First-principles data

Formula & Space group & Functional & Result \\
\hline
Ti$_{25}$MnO$_{52}$ & I$\bar{4}$, tetragonal & r²SCAN+U & density 3.89 g/cm³; energy above competing phases 5 meV/atom \\
Be$_6$P$_3$N & Ia$\bar{3}$, cubic & diffusion Monte Carlo on cohesion (with LDA's fixed nodes) & cohesive energy by diffusion Monte Carlo 3.81 eV per atom \\